First-principles data

RbGaTe2 [P63/mmc]
functional: WC
heat of formation: -0.53 eV/atom

Tl2BiAsSnS6 [No. 143]
functional: DFT (LDA)
heat of formation: -0.38 eV/atom

LiTe2O6 [No. 227]
functional: SevenNet-0 (machine-learned potential)
heat of formation: -1.02 eV/atom

Cs2S (caesium sulfide) [No. 194]
functional: PET-MAD-S 1.6 (machine-learned potential)
heat of formation: -1.20 eV/atom
experiment: Cs2S (Pnma): formation enthalpy = -360 kJ/mol, or -1.24 eV/atom (298 K)

LiTlCl3 [No. 225]
functional: DFT (LDA)
heat of formation: -1.09 eV/atom

GaB2N2P [P3m1]
functional: MACE-MPA-0 (machine-learned potential)
heat of formation: -0.35 eV/atom

SiGe [No. 194]
functional: DFT (r2SCAN)
heat of formation: 0.46 eV/atom

Zr2HfN3 [Immm]
functional: SevenNet-l3i5 (machine-learned potential)
heat of formation: -1.75 eV/atom

CoCu2 [No. 225]
functional: DFT-PBEsol
heat of formation: 0.74 eV/atom

SiMoN2 [No. 166]
functional: PET-OMAD-S (machine-learned potential)
heat of formation: -0.48 eV/atom

Mg4Se3Te [No. 156]
functional: DFT-PBE
heat of formation: -1.15 eV/atom

Cs2ZnSnI6 [P4/m]
functional: PET-OMat-S (machine-learned potential)
heat of formation: -1.03 eV/atom

Pb4GeSn3 [No. 8]
functional: DFT-PBEsol
heat of formation: 0.21 eV/atom

ZrNbCN [No. 160]
functional: DFT (r2SCAN)
heat of formation: -1.29 eV/atom

KLaRu2O6 [I-42m]
functional: DFT (LDA)
remark: doubtful: it includes the strain energy of another functional's geometry
heat of formation: -2.02 eV/atom

AlBN2 [No. 156]
functional: DFT-PBEsol
remark: doubtful: it includes the strain energy of another functional's geometry
heat of formation: -0.49 eV/atom